Calculated properties

r2SCANh, of the electrons alone, at long wavelengths predicts that Ca16La7Sb8AsO48 [#1] has an index of refraction of 1.910 and a Δn of 0.032.

r2SCAN, of the electrons alone, at long wavelengths predicts that SrAl2ThO6 [#139] has an index of refraction of 2.016 and a Δn of 0.013.

HSE06, of the electrons alone, at long wavelengths predicts that PbNd6O4(PO4)4 [#2] has an index of refraction of 1.834 and a Δn of 0.031.

r2SCAN, of the electrons alone, at long wavelengths predicts that NaSbTe2 [Fd-3m] has an index of refraction of 3.739 and a Δn of 0.000.

r2SCAN, of the electrons alone, at long wavelengths predicts that Bi2MgO4 [#135] has an index of refraction of 2.142 and a Δn of 0.021.

HSE06, of the electrons alone, at long wavelengths gives ThHf2O6 [Pbcn] an index of refraction of 2.033 and a Δn of 0.041.